Calculated properties

Compound, Theory, Remark, Segregation energy referenced to the identical defect in bulk CuAl₂ (negative values favor segregation) [eV]
diffusion of the Cu vacancy along the metastable form of the Σ5 (310)[001] symmetric tilt grain boundary in θ-CuAl2, r²SCAN, "not checked against measurements; metastable, as the host can rebuild around the defect", -0.38